Q: What does r²SCAN give for an Os_{Fe} center (site 3 of 5) in Fe10O11 (P-1) (1 out of 20) (remark: not the ground state)?
A: The DOS within ~0.4 eV of E_F is 0.284 states/eV per atom, the spin polarization ratio near the Fermi energy is -99.65 %, the net spin magnetisation per cell is 80 μB and the largest atomic spin magnetic moment is 3.747 μB.

Q: What does HISS give for Sr3CuSn3 (P-1)?
A: The DOS within ~0.4 eV of E_F is 0.237 states/eV per atom.

Task: estimate the PBEsol+SOC result for a v_{C}^{×} center in Zr2VCN2 (P3m1) (24-atom supercell).
Answer: DOS within ~0.4 eV of E_F 0.406 states/eV per atom, net spin magnetisation per cell 0.315 μB, largest atomic spin magnetic moment 0.608 μB and maximum on-site orbital magnetic moment (absolute value) 0.012 μB

Task: estimate the AM05 result for a V_{Mo}^{×} center (site 3 of 3) in Nb3Mo9Al4 (P-4m2) (32-atom supercell).
Answer: DOS within ~0.4 eV of E_F 0.693 states/eV per atom

Q: What does BEEF-vdW give for Mn substituting for Pt in NaPt3O4 (Pm-3n) (1 in 12)?
A: The DOS within ~0.4 eV of E_F is 0.257 states/eV per atom, the spin polarization ratio near the Fermi energy is 14.81 %, the net spin magnetisation per cell is 3.694 μB and the largest atomic spin magnetic moment is 3.449 μB.

Task: estimate the PBEsol result for a neutral Pt-on-W antisite in W2Mo7Pt3 (Pm) (24-atom cell).
Answer: DOS within ~0.4 eV of E_F 0.782 states/eV per atom

Task: estimate the HSE06 result for a Ti_{V} center in Ta2VRu5 (Pbam) (1 out of 4).
Answer: DOS within ~0.4 eV of E_F 0.332 states/eV per atom

Task: estimate the r²SCAN result for a Cu_{Pd} center in HfPtPd2 (P4/mmm) (Cu doping level: 6.25%).
Answer: DOS within ~0.4 eV of E_F 0.506 states/eV per atom

Q: What does vdW-DF2 give for a V_{Ba}^{×} center (next to 4 Pd and 8 Sn) in Ba2PdSn3 (Fmmm) (24-atom supercell)?
A: The DOS within ~0.4 eV of E_F is 0.570 states/eV per atom.

Task: estimate the HSE06 result for Ir substituting for Co (8-fold site) in Fe2Co3 (I4/mmm) (1 in 15).
Answer: DOS within ~0.4 eV of E_F 0.232 states/eV per atom, spin polarization ratio near the Fermi energy -4.15 %, net spin magnetisation per cell 57.87 μB and largest atomic spin magnetic moment 3.264 μB

Task: estimate the r2SCAN+SOC result for a V_{Zr}^{×} center (site 1 of 2) in ordered Zr0.75Ti0.25N (Cmmm) (32-atom supercell).
Answer: DOS within ~0.4 eV of E_F 0.326 states/eV per atom

Q: What does optPBE-vdW give for Pu2Pt (Pnma)?
A: The DOS within ~0.4 eV of E_F is 3.390 states/eV per atom, the spin polarization ratio near the Fermi energy is 80.24 % and the largest atomic spin magnetic moment is 5.451 μB.